Within PBEsol, tetragonal ordered In0.2Ga0.8(100) (space group No. 125) (5.7 Å film) is found to have an average distance from each atom to its closest neighbor of 2.671 Å, a geometric slab thickness excluding atomic radii of 4.549 Å and a shortest interatomic distance of 2.589 Å. Within PBE, CaPd2As2 (space group I4/mmm) is found to have an enthalpy of formation of -0.73 eV/atom. cubic NaAu (space group No. 221) was studied in PBE, where its V/N equals 21.8 Å^3/atom. Within PBEsol, monoclinic Hf3TaTi4Si8 (space group No. 6) is found to have an electronic DOS in a window of about ±0.4 eV centered on the Fermi energy of 0.388 states/eV per atom. Within MACE-MPA-0 (machine-learned potential), rhombohedral ordered CdS0.8Te0.2(11-20) (space group No. 160) (4.2 Å film) is found to have an E_surf of 0.19 J/m^2. Within PBEsol, orthorhombic PtNiSi2(100) (space group No. 31) (10.5 Å film) is found to have an average distance from each atom to its closest neighbor of 2.309 Å, a geometric slab thickness excluding atomic radii of 8.745 Å and a shortest interatomic distance of 2.214 Å. A neutral gallium-site vacancy (VGa) (site 2 of 3) in rhombohedral InGa5N6 (space group No. 146) (24-atom cell, from the pure elements) was studied in MACE-MPA-0 (machine-learned potential), where its defect formation energy equals 6.88 eV. Within revPBE, orthorhombic PbGeSSe(100) (space group No. 31) (4.0 Å film) is found to have a computed band gap of 1.21 eV. Within AM05, a neutral cesium-site vacancy (VCs) in B2 CsH (32-atom cell, Cs-rich) (remark: doubtful: it includes the strain energy of another functional's geometry) is found to have a defect formation energy of 2.23 eV. Within r²SCAN, orthorhombic Cd2HgSTe2 (space group No. 44) is found to have a V/N of 31.9 Å^3/atom. A (100) film of Mg2Ge3O8 (about 10 Å thick (on the ordered crystal's own axes), with Sn for the outermost Mg) was studied in HSE06@PBE, where its ionization potential (IP) equals 6.89 eV. Within PBEsol, the (11-20) surface of Al2PAs (space group P3m1) (7.9 Å film) (remark: doubtful: it includes the strain energy of another functional's geometry) is found to have an E_surf of 0.79 J/m^2.